DFT-r2SCAN gives a (101)-oriented surface of tetragonal Cr₂B (6.5 Å slab) a mean density of states in a window of roughly ±0.2 eV centred on EF of 0.863 states/eV per atom.
optPBE-vdW predicts that a (100)-oriented surface of Ag₂In (No. 62) (11.9 Å slab) (remark: doubtful) has a mean density of states in a window of roughly ±0.2 eV centred on EF of 0.363 states/eV per atom.